Calculated properties

MS2 run on In1 S1, free-standing 2D crystal, two layers, parallel, S over S finished: EA = 4.51 eV
optB88-vdW run on InGaSeTe, sheet, two layers, turned 180°, Te over Se (remark: doubtful) finished: EA = 4.92 eV
DFT (LDA) run on ZrS2, sheet, two layers, parallel, S over a deeper S finished: EA = 5.67 eV
rSCAN run on Mo1 S2, free-standing 2D crystal, two layers, turned 180°, S over S finished: EA = 4.28 eV
PBE+D3(BJ) run on S2 W1, free-standing 2D crystal, two layers, parallel, S over W (remark: doubtful) finished: EA = 3.92 eV
HSE03 run on Cu1 I1, free-standing 2D crystal, two layers, parallel, I over Cu finished: EA = 2.52 eV
PBE+D3(BJ) run on Ga1 In1 O2, free-standing 2D crystal, two layers, turned 180°, O over a hollow (remark: doubtful: the smearing may have much effect on the result) finished: EA = 7.19 eV
vdW-DF-C09 run on Bi1 Sb1 Se3, free-standing 2D crystal, two layers, turned 180°, Se over Sb (remark: doubtful) finished: EA = 4.96 eV